Relaxed structures from a DFT study of interstitial B at the Si core of the Frank partial of vacancy type in SiC (P63mc)

They can include metastable forms and reference structures, such as a clean host or a free molecule. Learned potentials proposed many of the starting structures, and made any amorphous part.

The defect in the perfect supercell (BC384Si384, charge +3), relaxed in r2SCAN:
769
Lattice="15.992 -20.1532 0 15.992 20.1532 0 0 0 12.3107" pbc="T T T"
C 15.855 -18.318 0.002
Si 17.803 -17.626 0.002
C 17.754 -15.755 0.001
Si 16.001 -15.09 0.001
C 10.66 -13.221 0.001
C 15.992 -13.223 0.001
C 21.322 -13.228 0.001
Si 14.216 -12.583 0.001
Si 19.551 -12.592 0.001
C 8.885 -10.7 0.001
C 14.216 -10.7 0.001
C 19.546 -10.702 0.001
Si 10.66 -10.072 0.001
Si 15.994 -10.07 0.001
Si 21.325 -10.077 0.001
C 10.662 -8.189 0.001
C 15.992 -8.188 0.001
C 21.322 -8.19 0.001
Si 7.11 -7.559 0.001
Si 12.439 -7.554 0.001
Si 17.77 -7.555 0.001
Si 23.098 -7.561 0.001
C 7.109 -5.664 0.001
C 12.439 -5.663 0.001
C 17.769 -5.663 0.001
C 23.099 -5.664 0.001
Si 26.646 -5.053 0.001
Si 5.336 -5.044 0.001
Si 10.663 -5.038 0.001
Si 15.992 -5.037 0.001
Si 21.319 -5.041 0.001
C 5.333 -3.152 0.001
C 10.662 -3.151 0.001
C 15.992 -3.15 0.001
C 21.322 -3.151 0.001
C 26.648 -3.154 0.001
Si 3.564 -2.529 0.001
Si 8.889 -2.521 0.001
Si 14.215 -2.519 0.001
Si 19.541 -2.52 0.001
Si 24.863 -2.528 0.001
C 3.555 -0.628 0.001
C 8.885 -0.625 0.001
C 14.216 -0.625 0.001
C 19.545 -0.625 0.001
C 24.873 -0.627 0.001
C 30.208 -0.482 0.002
Si 0.104 -0.087 0.002
Si 5.344 -0.005 0.001
Si 10.665 -0.001 0.001
Si 15.991 -0.001 0.001
Si 21.316 -0.002 0.001
Si 26.63 -0.009 0.002
B 30.21 1.257 0.002
C 5.326 1.885 0.001
C 10.661 1.888 0.001
C 15.992 1.888 0.001
C 21.322 1.887 0.001
C 26.633 1.883 0.001
Si 7.114 2.52 0.001
Si 12.44 2.519 0.001
Si 17.767 2.519 0.001
Si 23.088 2.521 0.001
Si 28.325 2.594 0.002
C 7.106 4.413 0.001
C 12.438 4.414 0.001
C 17.769 4.414 0.001
C 23.099 4.413 0.001
C 28.426 4.433 0.001
Si 5.336 5.041 0.001
Si 10.663 5.037 0.001
Si 15.991 5.037 0.001
Si 21.316 5.039 0.001
Si 26.627 5.062 0.002
C 10.662 6.927 0.001
C 15.993 6.927 0.001
C 21.323 6.926 0.001
Si 8.887 7.557 0.001
Si 14.216 7.556 0.001
Si 19.544 7.557 0.001
Si 24.868 7.565 0.001
C 8.885 9.452 0.001
C 14.216 9.453 0.001
C 19.547 9.452 0.001
Si 10.662 10.073 0.001
Si 15.993 10.072 0.001
Si 21.323 10.075 0.001
C 10.662 11.966 0.001
C 15.992 11.967 0.001
C 21.324 11.964 0.001
Si 12.438 12.589 0.001
Si 17.77 12.591 0.001
C 12.438 14.495 0.001
C 17.768 14.496 0.001
Si 15.992 15.102 0.001
C 15.99 17.027 0.001
Si 14.216 17.588 0.002
C 29.386 1.837 1.426
C 15.107 -15.719 1.544
Si 13.324 -15.091 1.545
Si 18.665 -15.111 1.547
C 13.327 -13.224 1.54
C 18.655 -13.231 1.538
Si 11.545 -12.586 1.542
Si 16.886 -12.585 1.542
C 11.551 -10.701 1.54
C 16.881 -10.7 1.54
C 22.211 -10.702 1.54
Si 7.995 -10.075 1.541
Si 13.326 -10.07 1.541
Si 18.66 -10.073 1.54
C 7.997 -8.189 1.54
C 13.328 -8.188 1.54
C 18.657 -8.189 1.54
C 23.988 -8.189 1.54
Si 9.774 -7.556 1.54
Si 15.104 -7.554 1.54
Si 20.434 -7.558 1.54
Si 25.763 -7.563 1.541
C 9.774 -5.664 1.54
C 15.104 -5.663 1.54
C 20.434 -5.663 1.54
C 25.764 -5.664 1.541
Si 8 -5.041 1.54
Si 13.328 -5.037 1.54
Si 18.656 -5.039 1.54
Si 23.982 -5.045 1.54
C 2.67 -3.154 1.541
C 7.998 -3.151 1.54
C 13.327 -3.151 1.54
C 18.657 -3.151 1.54
C 23.986 -3.152 1.541
C 29.32 -3.126 1.538
Si 6.226 -2.523 1.541
Si 11.552 -2.519 1.54
Si 16.879 -2.519 1.54
Si 22.203 -2.523 1.54
Si 27.521 -2.543 1.542
C 6.22 -0.626 1.54
C 11.55 -0.625 1.54
C 16.881 -0.625 1.54
C 22.209 -0.626 1.54
C 27.521 -0.636 1.542
Si 2.692 -0.012 1.546
Si 8.003 -0.002 1.54
Si 13.328 -0.001 1.54
Si 18.654 -0.001 1.54
Si 23.975 -0.004 1.542
C 2.644 1.879 1.537
C 7.995 1.887 1.54
C 13.327 1.888 1.54
C 18.658 1.888 1.54
C 23.985 1.885 1.541
Si 4.452 2.522 1.537
Si 9.777 2.519 1.54
Si 15.104 2.519 1.54
Si 20.429 2.52 1.541
Si 25.739 2.527 1.546
C 4.438 4.411 1.539
C 9.772 4.413 1.54
C 15.104 4.414 1.54
C 20.435 4.413 1.541
C 25.763 4.413 1.539
Si 8 5.038 1.54
Si 13.327 5.037 1.54
Si 18.654 5.038 1.54
Si 23.975 5.043 1.541
C 7.996 6.926 1.54
C 13.327 6.927 1.54
C 18.658 6.926 1.54
C 23.988 6.926 1.54
Si 6.223 7.559 1.54
Si 11.551 7.556 1.54
Si 16.88 7.556 1.54
Si 22.207 7.559 1.541
C 11.551 9.453 1.54
C 16.881 9.453 1.54
C 22.212 9.452 1.54
Si 7.997 10.074 1.54
Si 13.327 10.072 1.54
Si 18.658 10.073 1.54
C 13.327 11.967 1.54
C 18.658 11.966 1.54
Si 15.104 12.589 1.54
Si 20.437 12.592 1.54
C 15.104 14.496 1.54
C 20.436 14.489 1.54
Si 13.328 15.101 1.538
Si 18.664 15.104 1.542
Si 15.156 -17.559 1.628
C 0.901 -0.636 1.558
Si 29.266 -0.087 1.627
Si 16.896 17.61 1.555
C 16.003 -18.27 3.096
Si 17.789 -17.625 3.094
C 17.77 -15.739 3.082
Si 16.008 -15.09 3.097
C 10.665 -13.232 3.078
C 15.994 -13.22 3.081
C 21.323 -13.228 3.078
Si 14.217 -12.585 3.082
Si 19.551 -12.593 3.079
C 8.887 -10.703 3.079
C 14.215 -10.701 3.079
C 19.545 -10.702 3.078
Si 10.66 -10.073 3.08
Si 15.993 -10.071 3.08
Si 21.325 -10.077 3.079
C 10.663 -8.189 3.079
C 15.992 -8.188 3.079
C 21.322 -8.189 3.079
Si 7.109 -7.559 3.079
Si 12.439 -7.555 3.079
Si 17.77 -7.555 3.079
Si 23.099 -7.561 3.079
C 7.109 -5.664 3.079
C 12.439 -5.663 3.079
C 17.769 -5.663 3.079
C 23.099 -5.664 3.079
Si 5.336 -5.044 3.08
Si 10.663 -5.039 3.079
Si 15.992 -5.037 3.079
Si 21.319 -5.041 3.079
Si 26.648 -5.05 3.08
C 5.333 -3.152 3.079
C 10.662 -3.151 3.079
C 15.992 -3.15 3.079
C 21.322 -3.151 3.079
C 26.651 -3.154 3.081
Si 3.564 -2.527 3.083
Si 8.889 -2.52 3.079
Si 14.215 -2.519 3.079
Si 19.542 -2.52 3.079
Si 24.866 -2.527 3.081
C 3.558 -0.628 3.082
C 8.885 -0.625 3.079
C 14.216 -0.625 3.079
C 19.546 -0.625 3.079
C 24.872 -0.628 3.079
C 30.217 -0.636 3.097
Si 0.012 -0.009 3.094
Si 5.342 -0.003 3.08
Si 10.665 -0.001 3.079
Si 15.991 -0.001 3.079
Si 21.317 -0.002 3.08
Si 26.632 -0.012 3.093
C 5.324 1.886 3.076
C 10.661 1.888 3.079
C 15.992 1.888 3.079
C 21.323 1.887 3.08
C 26.669 1.879 3.063
Si 7.112 2.52 3.077
Si 12.44 2.519 3.079
Si 17.767 2.519 3.079
Si 23.091 2.521 3.081
Si 28.415 2.526 3.102
C 7.106 4.413 3.078
C 12.438 4.414 3.079
C 17.77 4.414 3.079
C 23.1 4.413 3.08
C 28.44 4.397 3.067
Si 5.337 5.04 3.08
Si 10.663 5.037 3.079
Si 15.991 5.037 3.079
Si 21.317 5.039 3.08
Si 26.644 5.042 3.077
C 10.662 6.926 3.079
C 15.993 6.927 3.079
C 21.324 6.926 3.079
Si 8.887 7.557 3.079
Si 14.215 7.555 3.079
Si 19.544 7.557 3.079
Si 24.873 7.56 3.079
C 8.885 9.452 3.079
C 14.216 9.453 3.079
C 19.547 9.452 3.079
Si 10.662 10.073 3.079
Si 15.993 10.072 3.079
Si 21.323 10.075 3.079
C 10.662 11.966 3.079
C 15.993 11.966 3.079
C 21.324 11.964 3.079
Si 12.438 12.59 3.078
Si 17.772 12.589 3.08
C 12.439 14.496 3.077
C 17.771 14.489 3.079
Si 15.997 15.1 3.083
C 15.995 16.999 3.083
Si 14.224 17.61 3.095
Si 15.112 -17.624 4.634
C 15.108 -15.739 4.619
Si 13.334 -15.11 4.622
Si 18.669 -15.108 4.622
C 13.327 -13.232 4.616
C 18.658 -13.226 4.618
Si 11.548 -12.592 4.619
Si 16.887 -12.585 4.621
C 11.551 -10.703 4.618
C 16.881 -10.699 4.618
C 22.211 -10.702 4.617
Si 7.996 -10.077 4.618
Si 13.326 -10.072 4.619
Si 18.66 -10.073 4.618
C 7.998 -8.19 4.618
C 13.327 -8.189 4.618
C 18.658 -8.189 4.618
C 23.988 -8.189 4.618
Si 9.774 -7.557 4.618
Si 15.104 -7.555 4.618
Si 20.434 -7.558 4.618
Si 25.763 -7.563 4.618
C 9.774 -5.664 4.618
C 15.104 -5.663 4.618
C 20.434 -5.664 4.618
C 25.764 -5.665 4.618
Si 7.999 -5.041 4.618
Si 13.328 -5.037 4.618
Si 18.656 -5.039 4.618
Si 23.984 -5.045 4.618
C 2.668 -3.152 4.619
C 7.998 -3.151 4.618
C 13.327 -3.151 4.618
C 18.657 -3.151 4.618
C 23.987 -3.153 4.618
C 29.318 -3.154 4.62
Si 6.226 -2.522 4.618
Si 11.552 -2.519 4.618
Si 16.879 -2.519 4.618
Si 22.205 -2.522 4.618
Si 27.537 -2.532 4.62
C 0.892 -0.627 4.62
C 6.22 -0.626 4.618
C 11.55 -0.625 4.618
C 16.881 -0.625 4.618
C 22.211 -0.626 4.618
C 27.542 -0.629 4.618
Si 2.677 -0.004 4.621
Si 8.002 -0.002 4.618
Si 13.328 -0.001 4.618
Si 18.655 -0.001 4.618
Si 23.979 -0.004 4.62
Si 29.312 -0.013 4.635
C 2.669 1.885 4.62
C 7.994 1.887 4.617
C 13.326 1.888 4.618
C 18.659 1.888 4.618
C 23.996 1.885 4.614
C 29.329 1.879 4.604
Si 4.453 2.522 4.62
Si 9.776 2.519 4.617
Si 15.103 2.519 4.618
Si 20.431 2.519 4.619
Si 25.762 2.522 4.621
C 4.444 4.413 4.618
C 9.773 4.414 4.617
C 15.104 4.414 4.618
C 20.436 4.413 4.618
C 25.771 4.41 4.616
Si 8 5.038 4.618
Si 13.327 5.037 4.618
Si 18.655 5.037 4.618
Si 23.983 5.04 4.618
C 7.996 6.926 4.617
C 13.327 6.927 4.618
C 18.658 6.926 4.618
C 23.991 6.924 4.618
Si 6.223 7.559 4.618
Si 11.551 7.555 4.618
Si 16.88 7.556 4.618
Si 22.209 7.558 4.618
C 11.55 9.452 4.618
C 16.881 9.452 4.618
C 22.213 9.451 4.618
Si 7.997 10.074 4.618
Si 13.327 10.072 4.618
Si 18.658 10.073 4.618
C 13.327 11.966 4.617
C 18.659 11.964 4.618
Si 15.104 12.588 4.619
Si 20.437 12.592 4.618
C 15.104 14.489 4.619
C 20.436 14.489 4.618
Si 13.327 15.101 4.62
Si 18.663 15.106 4.619
Si 16.891 17.624 4.623
C 15.996 -18.269 6.157
Si 17.78 -17.629 6.157
C 17.772 -15.739 6.157
Si 16.004 -15.104 6.157
C 10.663 -13.23 6.157
C 15.993 -13.226 6.157
C 21.324 -13.227 6.157
Si 14.217 -12.592 6.157
Si 19.552 -12.59 6.157
C 8.886 -10.703 6.157
C 14.215 -10.704 6.157
C 19.546 -10.701 6.157
Si 10.661 -10.075 6.157
Si 15.992 -10.072 6.157
Si 21.325 -10.076 6.157
C 10.663 -8.19 6.157
C 15.992 -8.189 6.157
C 21.323 -8.189 6.157
Si 7.11 -7.559 6.157
Si 12.439 -7.555 6.157
Si 17.769 -7.556 6.157
Si 23.099 -7.56 6.157
C 7.109 -5.664 6.157
C 12.439 -5.663 6.157
C 17.769 -5.663 6.157
C 23.099 -5.664 6.157
Si 5.336 -5.043 6.157
Si 10.663 -5.039 6.157
Si 15.992 -5.038 6.157
Si 21.32 -5.041 6.157
Si 26.65 -5.048 6.157
C 5.333 -3.152 6.157
C 10.662 -3.151 6.157
C 15.992 -3.151 6.157
C 21.322 -3.151 6.157
C 26.653 -3.153 6.157
Si 3.563 -2.525 6.157
Si 8.889 -2.52 6.157
Si 14.215 -2.519 6.157
Si 19.542 -2.52 6.157
Si 24.87 -2.526 6.157
C 3.556 -0.627 6.157
C 8.885 -0.625 6.157
C 14.216 -0.625 6.157
C 19.546 -0.625 6.157
C 24.876 -0.627 6.157
C 30.211 -0.629 6.157
Si 0.006 -0.006 6.157
Si 5.34 -0.002 6.157
Si 10.665 -0.001 6.157
Si 15.991 -0.001 6.157
Si 21.318 -0.002 6.157
Si 26.643 -0.008 6.157
C 5.332 1.887 6.157
C 10.66 1.888 6.157
C 15.992 1.888 6.157
C 21.328 1.887 6.157
C 26.66 1.882 6.157
Si 7.114 2.52 6.157
Si 12.439 2.519 6.157
Si 17.767 2.519 6.157
Si 23.099 2.52 6.157
Si 28.421 2.524 6.157
C 7.109 4.413 6.157
C 12.438 4.414 6.157
C 17.769 4.414 6.157
C 23.104 4.412 6.157
C 28.435 4.409 6.157
Si 5.339 5.041 6.157
Si 10.663 5.037 6.157
Si 15.991 5.037 6.157
Si 21.32 5.038 6.157
Si 26.651 5.044 6.157
C 10.661 6.926 6.157
C 15.993 6.927 6.157
C 21.325 6.925 6.157
Si 8.887 7.556 6.157
Si 14.215 7.556 6.157
Si 19.545 7.556 6.157
Si 24.874 7.56 6.157
C 8.884 9.451 6.157
C 14.216 9.453 6.157
C 19.547 9.451 6.157
Si 10.662 10.072 6.157
Si 15.993 10.071 6.157
Si 21.323 10.074 6.157
C 10.661 11.964 6.157
C 15.993 11.964 6.157
C 21.324 11.963 6.157
Si 12.437 12.588 6.157
Si 17.771 12.589 6.157
C 12.437 14.488 6.157
C 17.77 14.489 6.157
Si 15.996 15.104 6.157
C 15.994 17.001 6.157
Si 14.219 17.621 6.157
Si 15.112 -17.624 7.679
C 15.108 -15.739 7.695
Si 13.334 -15.11 7.692
Si 18.669 -15.107 7.691
C 13.327 -13.232 7.698
C 18.658 -13.226 7.695
Si 11.548 -12.592 7.695
Si 16.887 -12.585 7.692
C 11.551 -10.703 7.696
C 16.881 -10.699 7.695
C 22.211 -10.702 7.696
Si 7.996 -10.077 7.695
Si 13.326 -10.072 7.695
Si 18.66 -10.073 7.695
C 7.998 -8.19 7.695
C 13.327 -8.189 7.695
C 18.658 -8.189 7.696
C 23.988 -8.189 7.696
Si 9.774 -7.557 7.695
Si 15.104 -7.555 7.695
Si 20.434 -7.558 7.695
Si 25.763 -7.563 7.695
C 9.774 -5.664 7.695
C 15.104 -5.663 7.695
C 20.434 -5.664 7.695
C 25.764 -5.665 7.695
Si 7.999 -5.041 7.695
Si 13.328 -5.037 7.695
Si 18.656 -5.039 7.695
Si 23.984 -5.045 7.695
C 2.668 -3.152 7.695
C 7.998 -3.151 7.695
C 13.327 -3.151 7.695
C 18.657 -3.151 7.695
C 23.987 -3.153 7.695
C 29.318 -3.154 7.694
Si 6.226 -2.522 7.695
Si 11.552 -2.519 7.695
Si 16.879 -2.519 7.695
Si 22.205 -2.522 7.695
Si 27.537 -2.532 7.693
C 0.892 -0.627 7.694
C 6.22 -0.626 7.695
C 11.55 -0.625 7.695
C 16.881 -0.625 7.695
C 22.211 -0.626 7.695
C 27.542 -0.629 7.695
Si 2.677 -0.004 7.692
Si 8.002 -0.002 7.695
Si 13.328 -0.001 7.695
Si 18.655 -0.001 7.695
Si 23.979 -0.004 7.693
Si 29.312 -0.013 7.679
C 2.669 1.885 7.693
C 7.994 1.887 7.697
C 13.326 1.888 7.695
C 18.659 1.888 7.695
C 23.996 1.885 7.699
C 29.329 1.879 7.709
Si 4.453 2.522 7.693
Si 9.776 2.519 7.696
Si 15.103 2.519 7.695
Si 20.431 2.519 7.695
Si 25.762 2.522 7.692
C 4.444 4.413 7.695
C 9.773 4.414 7.696
C 15.104 4.414 7.695
C 20.436 4.413 7.695
C 25.771 4.41 7.697
Si 8 5.038 7.696
Si 13.327 5.037 7.695
Si 18.655 5.037 7.695
Si 23.983 5.04 7.696
C 7.996 6.926 7.696
C 13.327 6.927 7.695
C 18.658 6.926 7.695
C 23.991 6.924 7.696
Si 6.223 7.559 7.696
Si 11.551 7.555 7.695
Si 16.88 7.556 7.695
Si 22.209 7.558 7.695
C 11.55 9.452 7.695
C 16.881 9.452 7.696
C 22.213 9.451 7.696
Si 7.997 10.074 7.695
Si 13.327 10.072 7.696
Si 18.658 10.073 7.695
C 13.327 11.966 7.696
C 18.659 11.964 7.695
Si 15.104 12.588 7.695
Si 20.437 12.592 7.695
C 15.104 14.489 7.695
C 20.436 14.489 7.695
Si 13.327 15.101 7.693
Si 18.663 15.106 7.694
Si 16.891 17.624 7.69
C 16.003 -18.27 9.217
Si 17.789 -17.625 9.22
C 17.77 -15.739 9.231
Si 16.008 -15.09 9.216
C 10.665 -13.232 9.235
C 15.994 -13.22 9.233
C 21.323 -13.228 9.235
Si 14.217 -12.585 9.231
Si 19.551 -12.593 9.234
C 8.887 -10.703 9.234
C 14.215 -10.701 9.234
C 19.545 -10.702 9.235
Si 10.66 -10.073 9.233
Si 15.993 -10.071 9.234
Si 21.325 -10.077 9.235
C 10.663 -8.189 9.234
C 15.992 -8.188 9.234
C 21.322 -8.189 9.234
Si 7.109 -7.559 9.234
Si 12.439 -7.555 9.234
Si 17.77 -7.555 9.234
Si 23.099 -7.561 9.234
C 7.109 -5.664 9.234
C 12.439 -5.663 9.234
C 17.769 -5.663 9.234
C 23.099 -5.664 9.234
Si 26.648 -5.05 9.233
Si 5.336 -5.044 9.234
Si 10.663 -5.039 9.234
Si 15.992 -5.037 9.234
Si 21.319 -5.041 9.234
C 5.333 -3.152 9.234
C 10.662 -3.151 9.234
C 15.992 -3.15 9.234
C 21.322 -3.151 9.234
C 26.651 -3.154 9.232
Si 3.564 -2.527 9.231
Si 8.889 -2.52 9.234
Si 14.215 -2.519 9.234
Si 19.542 -2.52 9.234
Si 24.866 -2.527 9.233
C 3.558 -0.627 9.231
C 8.885 -0.625 9.234
C 14.216 -0.625 9.234
C 19.546 -0.625 9.234
C 24.872 -0.628 9.234
C 30.217 -0.636 9.216
Si 0.012 -0.009 9.22
Si 5.342 -0.003 9.233
Si 10.665 -0.001 9.234
Si 15.991 -0.001 9.234
Si 21.317 -0.002 9.234
Si 26.633 -0.012 9.22
C 5.324 1.886 9.237
C 10.661 1.888 9.235
C 15.992 1.888 9.234
C 21.323 1.887 9.234
Si 7.112 2.52 9.236
Si 12.44 2.519 9.234
Si 17.767 2.519 9.234
Si 23.091 2.521 9.232
Si 28.415 2.526 9.211
C 7.106 4.413 9.235
C 12.438 4.414 9.235
C 17.77 4.414 9.234
C 23.1 4.413 9.234
C 28.44 4.397 9.247
Si 5.337 5.04 9.233
Si 10.663 5.037 9.235
Si 15.991 5.037 9.234
Si 21.317 5.039 9.234
Si 26.644 5.042 9.236
C 10.662 6.926 9.235
C 15.993 6.927 9.234
C 21.324 6.926 9.234
Si 8.887 7.557 9.234
Si 14.215 7.555 9.234
Si 19.544 7.557 9.234
Si 24.873 7.56 9.234
C 8.885 9.452 9.235
C 14.216 9.453 9.235
C 19.547 9.452 9.235
Si 10.662 10.073 9.234
Si 15.993 10.072 9.234
Si 21.323 10.075 9.234
C 10.662 11.966 9.234
C 15.993 11.966 9.235
C 21.324 11.964 9.234
Si 12.438 12.59 9.235
Si 17.772 12.589 9.234
C 12.439 14.496 9.237
C 17.771 14.489 9.234
Si 15.997 15.1 9.23
C 15.995 16.999 9.231
Si 14.224 17.61 9.219
C 26.669 1.879 9.251
Si 15.156 -17.559 10.685
Si 29.266 -0.087 10.686
C 15.107 -15.719 10.769
Si 13.324 -15.091 10.768
Si 18.665 -15.111 10.766
C 13.327 -13.224 10.773
C 18.655 -13.231 10.775
Si 11.545 -12.586 10.772
Si 16.886 -12.585 10.771
C 11.551 -10.701 10.773
C 16.881 -10.7 10.773
C 22.211 -10.702 10.773
Si 7.995 -10.075 10.773
Si 13.326 -10.07 10.773
Si 18.66 -10.073 10.773
C 7.997 -8.189 10.773
C 13.328 -8.188 10.773
C 18.657 -8.189 10.773
C 23.988 -8.189 10.773
Si 9.774 -7.556 10.773
Si 15.104 -7.554 10.773
Si 20.434 -7.558 10.773
Si 25.763 -7.563 10.773
C 9.774 -5.664 10.773
C 15.104 -5.663 10.773
C 20.434 -5.663 10.773
C 25.764 -5.664 10.773
Si 8 -5.041 10.773
Si 13.328 -5.037 10.773
Si 18.656 -5.039 10.773
Si 23.982 -5.045 10.773
C 2.67 -3.154 10.773
C 7.998 -3.151 10.773
C 13.327 -3.151 10.773
C 18.657 -3.151 10.773
C 23.986 -3.152 10.773
C 29.32 -3.126 10.776
Si 6.226 -2.523 10.773
Si 11.552 -2.519 10.773
Si 16.879 -2.519 10.773
Si 22.203 -2.523 10.773
Si 27.521 -2.543 10.771
C 0.901 -0.636 10.756
C 6.22 -0.626 10.773
C 11.55 -0.625 10.773
C 16.881 -0.625 10.773
C 22.209 -0.626 10.773
C 27.521 -0.636 10.772
Si 2.692 -0.011 10.767
Si 8.003 -0.002 10.773
Si 13.328 -0.001 10.773
Si 18.654 -0.001 10.773
Si 23.975 -0.004 10.771
C 2.644 1.879 10.777
C 7.995 1.887 10.774
C 13.327 1.888 10.773
C 18.658 1.888 10.773
C 23.985 1.885 10.773
Si 4.452 2.522 10.777
Si 9.777 2.519 10.773
Si 15.104 2.519 10.773
Si 20.429 2.52 10.773
Si 25.739 2.527 10.768
C 4.438 4.411 10.774
C 9.772 4.413 10.773
C 15.104 4.414 10.773
C 20.435 4.413 10.773
C 25.763 4.413 10.774
Si 8 5.038 10.773
Si 13.327 5.037 10.773
Si 18.654 5.038 10.773
Si 23.975 5.043 10.773
C 7.996 6.926 10.773
C 13.327 6.927 10.773
C 18.658 6.926 10.773
C 23.988 6.926 10.773
Si 6.223 7.559 10.773
Si 11.551 7.556 10.773
Si 16.88 7.556 10.773
Si 22.207 7.559 10.773
C 11.551 9.453 10.773
C 16.881 9.453 10.773
C 22.212 9.452 10.773
Si 7.997 10.074 10.773
Si 13.327 10.072 10.773
Si 18.658 10.073 10.773
C 13.327 11.967 10.774
C 18.658 11.966 10.774
Si 15.104 12.589 10.773
Si 20.437 12.592 10.773
C 15.104 14.496 10.773
C 20.436 14.489 10.773
Si 13.328 15.101 10.775
Si 18.664 15.104 10.771
Si 16.896 17.611 10.759
C 29.386 1.837 10.887
